Simulation summary

Q: What does r2SCAN give for the recoil ejection of F from the surface of clean Al(110) + 13.3 F/nm² (F recoil perpendicular to and away from the surface, outermost site, 1 F–Al surface bond, cell area 0.90 nm², 0 K)?
A: The length of its F-Al bond to the surface (before the kick) is 1.64 Å, the Bader charge of the kicked F (before the kick) is -0.83 e and the mean Bader charge of the Al bonded to it (before the kick) is 2.54 e.